First-principles data

Within r²SCAN, In2NP (space group P3m1) is found to have an enthalpy of formation of -0.04 eV/atom. Within GLLB-SC, hexagonal GeO2 is found to have a computed E_gap of 6.30 eV. When GeO2 (P3221) is measured, the band gap is 6.6 eV (hexagonal, quartz type). La3YGe2I4 (space group Pm) was studied in PET-OMAD-S+D3(BJ) (machine-learned potential), where its enthalpy of formation equals -1.38 eV/atom. Within PBEsol, the (001) surface of rock-salt LuBi (space group Fm-3m) (6.1 Å film) is found to have an average nearest-neighbor distance of 3.067 Å, a separation of the film's two opposite outermost atomic planes of 3.591 Å and a minimum nearest-neighbour distance of 3.067 Å. Within GFN1-xTB (tight binding), SnGe2Si21 (space group Cmm2) is found to have a Hill-averaged shear modulus G_H of 31.99 GPa, a Young's modulus (Voigt–Reuss–Hill average) of 84.32 GPa, a maximum phonon frequency at Γ (simulation cell) of 467.6 cm^-1, an excess enthalpy over a mechanical mixture of Cmm2 GeSi7 and Cmm2 SnSi7 of -13.48 meV per atom, a Poisson's ratio (Hill) of 0.318 and a Vickers hardness (empirical model) of 4.831 GPa. The (100) surface of ordered Si0.5Ge0.5 (space group I-4m2) (3.9 Å thick hydrogen-passivated film) was studied in SevenNet-l3i5 (machine-learned potential), where its surface energy referenced to the bulk and molecular H2 equals 0.251 J/m². Within r²SCAN, the (11-20) surface of YAlO3 (space group R-3c) (10.6 Å slab) is found to have a surface energy γ of 1.53 J/m². A neutral native arsenic interstitial in wurtzite AlAs (36 atoms per supercell) was studied in PBEsol (remark: doubtful), where its M_tot per cell equals 0.500 μB and its max. atomic spin moment m_s equals 0.054 μB. Within PBEsol, ordered Hf0.5Zr0.5Si (space group P21/c) is found to have a minimum nearest-neighbour distance of 2.448 Å. Within PET-OMat-S (machine-learned potential), Ni2InBi (space group Pmn21) is found to have a K_0 of 94 GPa. Within LDA, ordered In0.375Ga0.625N (space group P3m1) (remark: doubtful: it includes the strain energy of another functional's geometry) is found to have an enthalpy of formation of -0.66 eV/atom. Within PBEsol, SnSi2 (space group Imma) is found to have a lattice parameter along the a axis of 4.046 Å, a unit-cell parameter b of 4.108 Å, a c-axis length of 17.51 Å, a density of 3.990 g cm⁻³, an average nearest-neighbor distance of 2.452 Å and a minimum interatomic distance excluding H atoms of 2.397 Å. Rh3Ni2 (space group C2/m) was studied in PBE, where its enthalpy of formation equals 0.04 eV/atom. An atomically thin sheet of 2H-PbI2 (space group P-3m1) (4-layer) was studied in PBE+D3(BJ), where its cleavage energy E_cl equals 0.20 J/m². Within MACE-MPA-0 (machine-learned potential), the (100) surface of Ni3Sn (space group Pmmn) (8.4 Å slab) is found to have a surface energy γ of 1.54 J/m². Within PBEsol, lead at the gallium position in ScIn2GaO6 (space group R3) (sublattice concentration 1/4) (remark: doubtful) is found to have a M_tot per cell of 0.923 μB.